Computed values

imidazole adsorbed on β-Si3N4(0001) with 6.0 F and 6.0 NH per nm², intact molecule, surface coverage 0.67 nm^-2; r2SCAN+rVV10; adsorbate charge state from Bader charge analysis (net charge, electron gain negative): 0.05 e; E_vac(after adsorption) − E_vac(before adsorption): -0.65 eV
initial complex of VCl4 with Al(CH3)3 on the gas-phase ligand-exchange pathway to V(CH3)Cl3 + Al(CH3)2Cl, doublet state; PW6B95-D3(BJ)//ωB97X-D3(BJ) (remark: not checked against measurements); ΔH(298 K) relative to separated reactants: -25.7 kJ mol⁻¹
MoP (P-6m2), free-standing 1.12 nm thick (10-10) film, 8 atomic layers, unlike faces with the top one P-terminated, with 9.7 H atoms/nm² adsorbed in an ordered layer on the top face, 300 K, current along [0001]; r2SCAN (remark: not checked against measurements); Sharvin conductance per width GSh/W at a Fermi-level offset of -0.2 eV: 9.30 G₀/nm; Sharvin conductance per width GSh/W at a Fermi-level offset of -0.1 eV: 6.97 G₀/nm; Sharvin conductance per width GSh/W at a Fermi-level offset of +0.1 eV: 6.91 G₀/nm; Sharvin conductance per width GSh/W at a Fermi-level offset of +0.2 eV: 7.74 G₀/nm
polar o-ZrO2 co-doped on the cation sublattice with In (6.25%) and Ta (6.25%), fully relaxed, single Zr28In2Ta2O64 SQS; r2SCAN; tr(ε^S)/3 (static, relative): 25.9; static dielectric tensor component ε11 at fixed strain, with 1 along the long axis a: 21.8; εb at fixed strain (static): 28.2; polar-axis (c) static dielectric constant, strain-clamped: 27.7